First-principles data

Within r²SCAN, an O atom (bonded to 2 In and 2 Zn; to 2 In and 1 Zn without the defect; 2.80 Å from the defect) at interstitial H (charge -1; as a hydroxyl; nearest metals Zn at 2.6 Å, In at 2.6 Å, In at 2.7 Å, Ga at 3.0 Å and In at 3.4 Å) in a-InGaZnO4 (cooling rate 270 K/ps) (remark: not checked against measurements; a learned potential made the glass; metals trap two of the electrons, and in HSE06 such forms are almost never as stable as charge +1; without the cell's charged background, about 0.2 eV higher per unit of positive charge; with the core hole its sign may differ) is found to have an O 1s BE shift (initial state only) vs. mean O BE of the defect-free film of -0.40 eV and a change in the atom's initial-state O 1s binding energy on introducing the defect of 0.09 eV.